First-principles data

Within r2SCAN-D4/SMD//B3LYP-D4, the Si-Ge oxidation reaction of SiH(GeH₃)F-GeH₃ (a molecular model of SiGe) with aqueous peroxyacetic acid (3 further explicit waters, etchant at 1 mol/L, multistep oxidation) (remark: this method missed its lab check; in ωB97M-V/SMD it lies below a neighboring minimum, so is no barrier from that side) is found to have a Gibbs energy of activation for TS1 measured from the separated reactants (Si-O formation and H transfer, 25 °C) of 30.4 kJ/mol.
Within LC-ωPBE-D3(BJ)/SMD//B3LYP-D4, Si-H bond oxidation by H₂O₂ in water (SiGe cluster model Si(GeH₃)₂(SiH₃)-H) (3 further explicit waters, etchant at 1 mol/L, multistep oxidation) (remark: this method missed its lab check; in ωB97M-V/SMD it lies below a neighboring minimum, so is no barrier from that side) is found to have a Gibbs free energy of the first transition state (Si-O bond formation and 2 H transfers) relative to the separated reactants at 25 °C of 108.6 kJ/mol.